Calculated properties

- rhombohedral MnMgO2 (space group R-3m): r2SCAN+U volume per atom 10 Å³ per atom
- monoclinic zinc diarsenide (space group P2_1/c), temperature: 300: r2SCAN meta-GGA lattice thermal conductivity along [001] at room temperature obtained by solving the BTE with r2SCAN force constants 12.38 W/(m·K)